Calculated properties

hydroxylated monoclinic HfO2(-111), with 2.3 terminal OH and 2.3 bridging OH per nm², Ge atom (in Cl3Ge; bonded to 3 Cl, and to 3 O of the surface) of reacted GeCl4 (split into Cl3Ge (on Hf and O) and Cl (on Hf)), coverage 0.76 per nm² | r2SCAN ΔSCF on r2SCAN+rVV10 geometries (remark: not checked against measurements; a 3p hole stands in for the 3d one; other products may be lower) | Ge 3d5/2 BE shift from Ge with 4 bonded Cl neighbors in GeCl₄ vapor -2.61 eV | initial-state term of ΔE_B(Ge 3d5/2) relative to Ge attached to 4 Cl in GeCl₄ gas -1.18 eV | final-state relaxation contribution to the Ge 3d5/2 chemical shift from germanium bonded to 4 chlorine atoms in the free GeCl₄ molecule -1.43 eV
beta-Si₃N₄ (0001) (clean surface), Ge atom (in GeH3; bonded to 3 H, and to N of the surface) of reacted GeH4 (split into GeH3 (on N and Si) and H (on Si)), coverage 0.67 per nm² | HSE06 ΔSCF on r2SCAN+rVV10 geometries (remark: not checked against measurements; the surface is metastable, as it has a lower form; a 3p hole stands in for the 3d one; other products may be lower) | Ge 3d5/2 BE shift from Ge with 4 bonded H neighbors in GeH₄ vapor 0.56 eV